Calculated properties

According to HSEsol, the (100) surface of NaCdPS4 [I-4] (9.6 Å film) has an electron affinity χ of 3.02 eV. At the DFT-PBEsol level, RuFe$_2$Al$_3$ [P4/mmm] shows a D(E) averaged from about 0.2 eV below to about 0.2 eV above E$_F$ of 0.956 states/eV per atom, a near-E$_F$ spin polarization of -54.11 %, an isotropic shear modulus μ (Hill approximation) of 108.6 GPa, a Hill-averaged Young's modulus of 273.9 GPa, a C11 of 285.0 GPa and a C12 of 119.8 GPa. At the PBEsol+DMFT level, a (0 0 1)-oriented surface of chromium tetraphosphide (CrP$_4$) [C2/c] (7.9 Å film) shows a largest local d moment surviving at long times in the paramagnet of 1.390 μB and a largest instantaneous d-shell magnetic moment of 2.296 μB. According to MS1, Rh6Mg4InGa [I4/mmm] has a D(E) averaged from about 0.4 eV below to about 0.4 eV above E$_F$ of 0.396 states/eV per atom. According to DFT-HSE06, LaPd$_5$Al$_2$(1 0 0) [I4/mmm] (4.2 Å film) (remark: doubtful) has a D(E) averaged from about 0.2 eV below to about 0.2 eV above E$_F$ of 0.446 states/eV per atom. According to SevenNet-0 (machine-learned potential), substitutional Gd on the Nb site (12-fold site) in Nb$_5$Se$_4$ [I4/m] (1 in 15) has a substitution energy E$_{sub}$ of 0.99 eV. At the DFT-PBEsol level, ordered SrSn$_{0.75}$Si$_{0.125}$Ge$_{0.125}$ [Fmm2] shows a D(E) averaged from about 0.4 eV below to about 0.4 eV above E$_F$ of 0.473 states/eV per atom and a ΔH$_{mix}$ relative to Sr$_4$Sn$_3$Si (Pmm2) and Sr$_4$Sn$_3$Ge (Pmm2) of -0.113 meV per atom. According to DFT-PBEsol, LaYInGa(1 1 0) [P4mm] (7.8 Å film) has a workfunction of 3.52 eV.